{"compound": "V₄GaC₃", "space_group": "P6₃/mmc, #194", "method": "r²SCAN", "net magnetization [μB per atom]": 0.00}
{"compound": "Ba3CaSe4", "space_group": "P-3m1", "method": "r²SCAN", "net magnetization [μB per atom]": 0.00}
{"compound": "Cs3Co2O5", "space_group": "P212121", "method": "HSE06", "net magnetization [μB per atom]": 0.10}
{"compound": "MgP₂O₆", "space_group": "I4̄2m, #121", "method": "PBE", "net magnetization [μB per atom]": 0.00}
{"compound": "BaGa2Se4", "space_group": "I422", "method": "r2SCAN+rVV10", "net magnetization [μB per atom]": 0.00}
{"compound": "EuNbB₄", "space_group": "P6/mmm, #191", "method": "r²SCAN", "net magnetization [μB per atom]": 0.00}
{"compound": "Cs₂Li₃Mn₃O₈", "space_group": "F222, #22", "method": "r2SCAN+U", "remark": "the magnetic order is undecided", "net magnetization [μB per atom]": 0.12}
{"compound": "HoHg2", "space_group": "P-62m", "method": "PBEsol", "remark": "4f moments left out", "net magnetization [μB per atom]": 0.00}
{"compound": "KCoO₂", "space_group": "P4/nmm, #129", "method": "r2SCAN+rVV10", "net magnetization [μB per atom]": 0.00}
{"compound": "Y₂Ta₇Ir₃B₈", "space_group": "Pmmm, #47", "method": "PBE", "net magnetization [μB per atom]": 0.00}
{"compound": "Ga₂SeS", "space_group": "P3̄m1, #164", "method": "r2SCAN+rVV10", "net magnetization [μB per atom]": 0.00}
{"compound": "KLi₂AcBi₂", "space_group": "P3̄m1, #164", "method": "r²SCAN", "net magnetization [μB per atom]": 0.00}